DFT results

Cu3TiP2 (No. 164)
functional: r²SCAN+rVV10
E_form: -0.47 eV/atom

In2GeSe2 (No. 11)
functional: r²SCAN+rVV10
E_form: -0.28 eV/atom

Hg2CdI4 (I-42m)
functional: r²SCAN+rVV10
net magnetization: 0.00 μB/atom

LiCl (I-43d)
functional: r²SCAN+rVV10
shear elastic modulus: 11 GPa
Young's modulus: 30 GPa
experiment: LiCl (NaCl structure, Fm-3m): Young's modulus = 47.97 GPa (polycrystal, 298 K, Voigt-Reuss-Hill average of single-crystal constants, from single-crystal elastic constants); LiCl (rock salt, Fm-3m): shear modulus = 19.23 GPa (295 K, Hill average of measured single-crystal constants, ultrasonic pulse)

SnNaSiN3 (No. 9), spin-paired calculation
functional: r²SCAN+rVV10
cell volume per atom: 12.8 A^3/atom

V8Cr4CoNi3 (Cmmm)
functional: DFT-r2SCAN
E_form: -0.08 eV/atom

Sb2SiTe5 (No. 1)
functional: r²SCAN+rVV10
E_form: -0.06 eV/atom

Tl2RaGeTe4 (P21/c), (110) surface
functional: DFT-r2SCAN
specific surface energy: 0.20 J m⁻²

Ba3CS (No. 160)
functional: DFT-r2SCAN
cell volume per atom: 39.7 A^3/atom

ZrNSe (No. 11)
functional: r²SCAN+rVV10
bulk modulus: 43 GPa

CdCuSi3As5 (No. 1)
functional: r²SCAN+rVV10
E_form: -0.11 eV/atom

NiLaB (No. 62)
functional: DFT-r2SCAN
net magnetization: 0.00 μB/atom

W4YB (No. 12)
functional: DFT-r2SCAN
remark: the magnetic order is undecided
net magnetization: 0.01 μB/atom

Mn8B (No. 225)
functional: DFT-r2SCAN
net magnetization: 1.03 μB/atom

V3Mn3Ga2 (Pn-3m)
functional: DFT-r2SCAN
calculated E_gap: 0.00 eV

Pd2Fe3NaO9 (No. 167)
functional: r²SCAN+U
bulk modulus: 181 GPa

ZnGeSb2 (Pmma)
functional: r²SCAN+rVV10
shear elastic modulus: 29 GPa
Young's modulus: 74 GPa

Ga4Co5 (No. 139)
functional: DFT-r2SCAN
calculated E_gap: 0.00 eV

Mn2Cu4CaO8 (No. 139)
functional: r²SCAN+U
maximum magnetic moment on an individual atom: 3.16 μ_B
μ_0M_s: 0.23 T
energy advantage of parallel spin alignment over the best alternative arrangement: -78 meV per magnetic atom

W9C (Amm2)
functional: DFT-r2SCAN
net magnetization: 0.00 μB/atom

GaCo2B (No. 38)
functional: DFT-r2SCAN
cell volume per atom: 9.9 A^3/atom

Al3CoFe (No. 123)
functional: DFT-r2SCAN
maximum magnetic moment on an individual atom: 2.32 μ_B
μ_0M_s: 0.00 T
abs(P(EF)): 0.00 %
energy advantage of parallel spin alignment over the best alternative arrangement: -9 meV per magnetic atom

Ti2RuO (P21/m)
functional: DFT-r2SCAN
cell volume per atom: 12.8 A^3/atom

YPt2In (Fm-3m)
functional: DFT-r2SCAN
ρ_calc: 12.76 g/cm³
formation energy ΔEcp relative to the most competing phases: 85 meV per atom
cohesion energy: 5.46 eV/atom
density of states at the Fermi level: 0.42 per eV per atom

LaBaSbO5 (No. 86), spin-paired calculation
functional: DFT-r2SCAN
ρ_calc: 6.28 g/cm³
cohesion energy: 5.40 eV/atom

TiScCa3O6 (No. 167)
functional: DFT-HSE06
calculated E_gap: 1.98 eV

Si3As2Se3 (No. 36)
functional: r²SCAN+rVV10
ρ_calc: 4.16 g/cm³
formation energy ΔEcp relative to the most competing phases: 54 meV per atom
cohesion energy: 3.86 eV/atom

Fe14CoGe (Cmmm), (110) surface
functional: DFT-r2SCAN
specific surface energy: 2.40 J m⁻²

CsCuHfS3 (Cmcm)
functional: DFT-r2SCAN
E_form: -1.49 eV/atom

RuFeSr2O6 (No. 225)
functional: DFT-r2SCAN
m_net per magnetic atom (spins free to rotate): 0.00 μ_B

Sc2O2Se (No. 164)
functional: diffusion Monte Carlo on cohesion (with LDA's fixed nodes)
DMC cohesive energy: 6.37 eV/atom

SnIrOsMn (No. 216)
functional: DFT-r2SCAN
bulk modulus: 226 GPa